{"compound": "Mo2Ta", "space_group": "Fd-3m", "method": "SCAN", "remark": "doubtful: it includes the strain energy of another functional's geometry", "formation energy [eV/atom]": 0.09}
{"compound": "75R-CSi", "method": "PBEsol", "formation energy [eV/atom]": -0.27, "lab value": "CSi (3C, F-43m): formation enthalpy = -62.7 kJ/mol, or -0.325 eV/atom (298 K)"}
{"compound": "ordered In0.5Al0.5S", "space_group": "C2/c", "method": "r2SCAN", "formation energy [eV/atom]": -0.97}
{"compound": "BaHfS4Sr", "space_group": "Cmcm", "method": "SevenNet-0 (machine-learned potential)", "formation energy [eV/atom]": -1.89}
{"compound": "P6V5", "space_group": "Cmmm", "method": "r2SCAN", "formation energy [eV/atom]": -0.32}
{"compound": "Sn2BiSbTe5", "space_group": "P1", "method": "PET-MAD-S 1.6 (machine-learned potential)", "formation energy [eV/atom]": -0.21}
{"compound": "BiO2", "space_group": "P42/mnm", "system": "initial structure: rutile", "method": "HSE06", "remark": "doubtful: it includes the strain energy of another functional's geometry", "formation energy [eV/atom]": -0.83}
{"compound": "Ag2CdGeS2Se2", "space_group": "Fmm2", "method": "HSE06", "formation energy [eV/atom]": -0.42}
{"compound": "NbS4V", "space_group": "C2/m", "method": "vdW-DF2", "remark": "doubtful: it includes the strain energy of another functional's geometry", "formation energy [eV/atom]": -1.05}
{"compound": "MnFe2Pd2Ni7", "space_group": "Pmm2", "method": "r2SCAN", "remark": "doubtful: it includes the strain energy of another functional's geometry", "formation energy [eV/atom]": -0.14}
{"compound": "YPt2Sb", "space_group": "P63/mmc", "method": "r2SCAN", "formation energy [eV/atom]": -1.05}
{"compound": "NbIr2", "space_group": "Cmcm", "method": "MS1", "remark": "doubtful: it includes the strain energy of another functional's geometry", "formation energy [eV/atom]": -0.48}
{"compound": "LuNb2ScSi2", "space_group": "Ima2", "method": "HSE06", "remark": "doubtful: it includes the strain energy of another functional's geometry", "formation energy [eV/atom]": -0.72}
{"compound": "Fe9Ge", "space_group": "C2/m", "method": "PBEsol", "formation energy [eV/atom]": -0.06}
{"compound": "Au2Ca3Mg2Sb4", "space_group": "P-3m1", "method": "HSE06", "remark": "doubtful: it includes the strain energy of another functional's geometry", "formation energy [eV/atom]": -0.86}
{"compound": "CSi7Sn4", "space_group": "Pm", "method": "PET-OMAD-S (machine-learned potential)", "formation energy [eV/atom]": 0.30}